Computed values

Formula & Space group & System & Theory & Remark & Result \\
\hline
In3Ag3Mg & - & (0001) film, ~11 Å thick, indexed on the ordered crystal's axes, outermost In replaced by Sn & DFT-PBEsol & - & work function 4.50 eV \\
Al5Co4Nb & P4/mmm, No. 123 & neutral cobalt-on-aluminum antisite defect (Co_Al) (site 1 of 3), 40 atoms per supercell, pure elements as reference & DFT-r2SCAN & - & defect formation energy 1.27 eV \\
Ni4Ti5P4 & P-1, No. 2 & - & DFT-r2SCAN & - & lattice constant a 3.488 Å; lattice constant b 7.102 Å; lattice constant c 7.103 Å \\
Fe3Nb2Si & P6_3/mmc, No. 194 & - & PBEsol+DMFT & - & largest lasting moment of a d shell in the paramagnet 0.848 μB; largest instantaneous moment of a d shell 1.923 μB \\
ReW2Mo2S9Te & Cm, No. 8 & - & DFT (LDA) & doubtful: it includes the strain energy of another functional's geometry & energy of mixing from Mo4ReS9Te and W4ReS9Te in the Cm structure 0.632 meV/atom \\
Co2Pt7 & Fmmm & - & DFT-r2SCAN & - & lattice constant a 3.853 Å; lattice constant b 11.64 Å; lattice constant c 11.67 Å; density 18.83 g/cm³; mean distance to the nearest neighbour 2.668 Å; shortest distance between two atoms 2.646 Å \\
ZnSc3O & Pm-3m, No. 221 & - & DFT-r2SCAN & - & volume 16.4 Å³/atom \\
Mn3NaO6 & C2/m, No. 12 & - & DFT-PBEsol & - & bulk modulus 68 GPa \\
Ni5Pd2Pt2(100) surface & C2/m, No. 12 & t_film = 20.8 Å & DFT-HSE06 & doubtful: it includes the strain energy of another functional's geometry & surface energy 1.73 J/m2 \\
Ca2SrBa3 & P4/mmm, No. 123 & - & DFT-r2SCAN & - & lattice constant a 4.864 Å; lattice constant c 14.35 Å; density 2.837 g/cm³; mean distance to the nearest neighbour 4.165 Å; shortest distance between two atoms 4.140 Å \\
TaRbP2O8 & C2/m, No. 12 & neutral interstitial tantalum (Ta_i), 36 atoms per supercell, pure elements as reference & DFT-PBEsol & - & defect formation energy 4.80 eV \\
Al6CuAg & Fm-3m, No. 225 & cobalt at the copper position (Co_Cu), 1/4 substitution & DFT (LDA) & - & density of states within about 0.4 eV of the Fermi level 0.402 states/eV per atom \\